DFT results

formula, symmetry, system, functional, result
orthorhombic Hf₂ZrTiN₄, Pmmm, -, SevenNet-l3i5 (machine-learned potential), G_H 124.4 GPa; aggregate Young's modulus Y (VRH) 321.3 GPa; Poisson's ratio from the Hill-averaged bulk and shear moduli 0.291; polycrystalline P-wave velocity 6.471 km/s; v_t (polycrystal) 3.510 km/s; Debye temperature from elastic wave velocities 518.9 K
LaMo2Ge2C, P4/mmm, -, HSE12s, elastic modulus C33 287.8 GPa; elastic modulus C44 94.66 GPa; Poisson's ratio from the Hill-averaged bulk and shear moduli 0.239; polycrystalline P-wave velocity 6.330 km/s; v_t (polycrystal) 3.709 km/s; Debye temperature from elastic wave velocities 478.9 K
Ru2AlP, P4/mmm, -, r2SCAN, "average DOS within approximately ±0.2 eV of the Fermi level 0.160 states/eV per atom; average v_F 8.054 10⁵ m/s; ħω_p (directional average) 5.596 eV; Drude plasma frequency for light polarized in the basal plane 6.039 eV; ħω_p,c 4.585 eV; (ρλ)_avg over directions 15.53 10⁻¹⁶ Ω m²"
trigonal BeZn₂Se₃, P3m1, at 1 GPa, HISS, theoretical bandgap 3.57 eV